Within RPBE, RuAl (CsCl prototype), Σ3 (112)[1-10] symmetric tilt grain boundary, Ag on Ru site (1 solute atom per 0.87 nm²) (remark: not checked against measurements) is found to have a min E_seg vs. substitutional solute in bulk RuAl (E_seg < 0: segregation favored) of -0.08 eV.